ScOI (P21/c) | derived from perturbation theory for the dielectric response (r2SCAN) | in-plane birefringence Δn 0.142
InGaS2 (Cm) | derived from perturbation theory for the dielectric response (r2SCAN) | in-plane birefringence Δn 0.326
Br4Hf2N2Pt (C2/m) | derived from perturbation theory for the dielectric response (r2SCAN) | in-plane birefringence Δn 0.380
Hg2SCN (P-1) | derived from perturbation theory for the dielectric response (r2SCAN) | in-plane birefringence Δn 1.655
Cl2MgO4 (C2/m) | derived from perturbation theory for the dielectric response (r2SCAN) | in-plane birefringence Δn 0.272
CaCl2O4 (P-1) | derived from perturbation theory for the dielectric response (r2SCAN) | in-plane birefringence Δn 0.243
Br4ClO3Y (P-1) | derived from perturbation theory for the dielectric response (r2SCAN) | in-plane birefringence Δn 0.656
ScSF (Pmmn) | derived from perturbation theory for the dielectric response (r2SCAN) | in-plane birefringence Δn 0.323